{"compound": "YMn3Ge2", "space_group": "P63/mmc", "method": "r2SCAN", "volume per atom [Å3/atom]": 17.7}
{"compound": "K2PbCl8", "space_group": "C2/m", "method": "r²SCAN+rVV10", "electron effective mass in a direction tilted 24 degrees from the perpendicular to the ab plane [m₀]": 1.9, "electron m* (∥ b) [m₀]": 3.8, "me* along [10−1] [m₀]": 16}